First-principles data

Compound; Symmetry; Case; Method; Remark; Result
rutile-type CrO2; -; neutral O vacancy defect, cell size N_atoms = 24; DFT-PBE; -; "density of states within about 0.4 eV of the Fermi energy 0.353 states/eV per atom; near-EF spin polarization 98.49 %; cell spin magnetic moment 18 μ_B; largest atomic spin magnetic moment 2.373 μ_B"
orthorhombic CoScSi; Pnma, #62; -; DFT-r2SCAN; -; density of states within about 0.4 eV of the Fermi energy 0.492 states/eV per atom
trigonal ordered InP0.5Sb0.5; P3m1, #156; Sn at the In position (next to 3 P and 1 Sb), substituted fraction x = 1/18; DFT-PBEsol; -; density of states within about 0.4 eV of the Fermi energy 0.121 states/eV per atom
tetragonal Ge5Na; P-42_1m, #113; In at the Ge position (7-fold site), with 5% indium; DFT-PBEsol; doubtful; density of states within about 0.4 eV of the Fermi energy 0.201 states/eV per atom
cubic CoNi3Si8; Pm-3m, #221; Bi at the Si position, substituted fraction x = 1/16; DFT-PBE; -; density of states within about 0.4 eV of the Fermi energy 0.288 states/eV per atom
trigonal CrHfN3Zr; P3m1, #156; neutral H in an interstitial position, cell size N_atoms = 24; DFT-PBE; -; "density of states within about 0.4 eV of the Fermi energy 0.307 states/eV per atom; near-EF spin polarization -13.76 %; cell spin magnetic moment 7.819 μ_B; largest atomic spin magnetic moment 2.101 μ_B"
cubic FeNiV6; Pm-3, #200; Cr at the Fe position, substituted fraction x = 1/4; revTPSS; -; density of states within about 0.4 eV of the Fermi energy 1.034 states/eV per atom
rhombohedral ordered Na0.5Li0.5MoO3; R32, #155; -; DFT-PBEsol; -; density of states within about 0.4 eV of the Fermi energy 0.241 states/eV per atom
orthorhombic MoTa3W4; Pmm2, #25; -; DFT-PBEsol; -; density of states within about 0.4 eV of the Fermi energy 0.767 states/eV per atom
W3MoS4Te4; Pm; -; r2SCAN+D3(BJ); doubtful; density of states within about 0.4 eV of the Fermi energy 0.244 states/eV per atom
rhombohedral AgSe2Sn; R-3m, #166; Pb at the Sn position, with 25% lead; DFT-r2SCAN; -; density of states within about 0.4 eV of the Fermi energy 0.296 states/eV per atom
orthorhombic ordered WGe0.5Si1.5; Cmmm, #65; -; DFT-r2SCAN; -; density of states within about 0.4 eV of the Fermi energy 0.124 states/eV per atom
tr6-CaSi2; -; Al at the Si position (site 1 of 2), substituted fraction x = 1/16; DFT-PBEsol; -; density of states within about 0.4 eV of the Fermi energy 0.196 states/eV per atom
rhombohedral C8MoSi7; R3m, #160; Ga at the Si position (site 5 of 7), with 14.3% gallium; DFT-r2SCAN; doubtful: the average over energy may be far from the value at the Fermi level itself, and can even change the other way; density of states within about 0.4 eV of the Fermi energy 0.104 states/eV per atom
trigonal HfN3TiZr; P3m1, #156; Nb at the Hf position, substituted fraction x = 1/4; DFT-PBE; -; density of states within about 0.4 eV of the Fermi energy 0.364 states/eV per atom
monoclinic CN5Zr6; C2/m, #12; -; WC; -; density of states within about 0.4 eV of the Fermi energy 0.291 states/eV per atom
trigonal PdSeTe; P3m1, #156; S at the Se position, substituted fraction x = 1/9; DFT-r2SCAN; -; density of states within about 0.4 eV of the Fermi energy 0.403 states/eV per atom
TiCoGe; P-62m; -; DFT-PBEsol; -; "density of states within about 0.4 eV of the Fermi energy 0.784 states/eV per atom; near-EF spin polarization 2.57 %; largest atomic spin magnetic moment 0.130 μ_B"
tetragonal AlLiSi; P4/nmm, #129; Cd at the Al position, with 6.25% cadmium; DFT-r2SCAN; -; density of states within about 0.4 eV of the Fermi energy 0.130 states/eV per atom
cubic CGe3Si4; P-43m, #215; -; PBE+D3(BJ); -; density of states within about 0.4 eV of the Fermi energy 0.090 states/eV per atom
Hf2Zr2C3; R3m; Cl substituting for C (site 3 of 3), 8.33% Cl; DFT-PBEsol; -; density of states within about 0.4 eV of the Fermi energy 0.453 states/eV per atom
AlB2-type B2Zr; -; Hf at the Zr position, substituted fraction x = 1/8; DFT-PBE; -; density of states within about 0.4 eV of the Fermi energy 0.095 states/eV per atom
rhombohedral Bi2FeO6Ru; R3, #146; -; DFT-r2SCAN; not the ground state; "density of states within about 0.4 eV of the Fermi energy 0.347 states/eV per atom; near-EF spin polarization -93.07 %; largest atomic spin magnetic moment 3.714 μ_B"
hexagonal CInLaNb; P6_3mc, #186; Al at the In position, with 25% aluminum; revPBE; -; density of states within about 0.4 eV of the Fermi energy 0.664 states/eV per atom
tetragonal ordered Ni3Ge0.5Si0.5; P4/mmm, #123; neutral Ni on the Ge site, cell size N_atoms = 32; DFT (LDA); doubtful; "density of states within about 0.4 eV of the Fermi energy 0.802 states/eV per atom; near-EF spin polarization -10.01 %"
monoclinic CHf2N; P2/m, #10; neutral Hf vacancy defect (site 4 of 4), cell size N_atoms = 24; DFT-r2SCAN; -; density of states within about 0.4 eV of the Fermi energy 0.144 states/eV per atom
orthorhombic IrO4Rh; Pmn2_1, #31; -; DFT-PBEsol; -; density of states within about 0.4 eV of the Fermi energy 0.509 states/eV per atom
WCu5; P6322; -; revPBE; -; density of states within about 0.4 eV of the Fermi energy 0.680 states/eV per atom
tetragonal Al3NiRu; I4mm, #107; neutral Ru on the Ni site, cell size N_atoms = 25; DFT-PBE; -; density of states within about 0.4 eV of the Fermi energy 0.311 states/eV per atom
RhCd2; P4/mmm; under -0.8% of biaxial strain in the (001) plane; DFT-PBE; -; density of states within about 0.4 eV of the Fermi energy 0.354 states/eV per atom
rhombohedral S2Ta; R-3m, #166; Cl at the S position (site 2 of 2), substituted fraction x = 1/16; PBE+D3(BJ); -; density of states within about 0.4 eV of the Fermi energy 0.460 states/eV per atom
orthorhombic CaMgO8Ti4; Amm2, #38; -; DFT-PBE; -; "density of states within about 0.4 eV of the Fermi energy 0.429 states/eV per atom; near-EF spin polarization 6.26 %; largest atomic spin magnetic moment 0.087 μ_B; formation energy referenced to the Cmcm phases of CaTi2O4 and MgTi2O4 10.28 meV atom⁻¹"